Simulation summary

Within DFT (r2SCAN), the (30-32) surface of NiZn2 [P-62m] (no spin) is found to have an electron work function of 4.5 eV.
CuAl (201̄) [P2/m] was studied in DFT (r2SCAN), where its electron work function equals 4.3 eV.
Within DFT (r2SCAN), MoNi₁₀B₃ (111) [Fm3̄m] (no spin) is found to have an electron work function of 5.0 eV.
NbCuAg (001) [P4/nmm] was studied in DFT (r2SCAN), where its electron work function equals 4.0 eV.
Within DFT (r2SCAN), TiW₂C₂ (011̄5) [R3̄m] is found to have an electron work function of 4.1 eV.
Within DFT (r2SCAN), the (210) surface of LiMg2Pd [Fm-3m] is found to have an electron work function of 3.4 eV.
Within DFT (r2SCAN), Nb₂IrB₃ (0001) [P3̄m1] is found to have an electron work function of 4.4 eV.
The (02-21) surface of Re3Co [R-3m] was studied in DFT (r2SCAN), where its electron work function equals 5.0 eV.